First-principles data

monoclinic In4ScAl3N8 (indium scandium aluminum nitride) (Cm) by PET-MAD-S 1.6 (machine-learned potential) => softest optical mode frequency at q = 0 (negative if unstable) 78.35 1/cm
hexagonal LuSi2 (lutetium silicide) (P6/mmm), biaxially strained by +0.5% in the (0001) plane by PBE => softest optical mode frequency at q = 0 (negative if unstable) 142.9 1/cm
monoclinic AgInCl4 (silver indium chloride) (C2/m) by PET-OMAD-S+D3(BJ) (machine-learned potential) => softest optical mode frequency at q = 0 (negative if unstable) 36.80 1/cm
trigonal Rb2PtC2 (rubidium platinum carbide) (P-3m1), in the unit cell of K2PtC2 by PBE => softest optical mode frequency at q = 0 (negative if unstable) 43.74 1/cm
rock-salt SnSb (Fm-3m), +2.4% biaxial strain in the (001) plane by PBEsol => softest optical mode frequency at q = 0 (negative if unstable) 43.50 1/cm
TaMnP (P4/nmm) by PET-OMat-S (machine-learned potential) => softest optical mode frequency at q = 0 (negative if unstable) 99.34 1/cm
cubic Eu1 Hf1 K1 O6 W1 (F-43m) by SevenNet-0 (machine-learned potential) => softest optical mode frequency at q = 0 (negative if unstable) -121.6 1/cm
orthorhombic As1 Ga4 P1 Sb2 (Ama2) by MACE-MPA-0 (machine-learned potential) => softest optical mode frequency at q = 0 (negative if unstable) 49.02 1/cm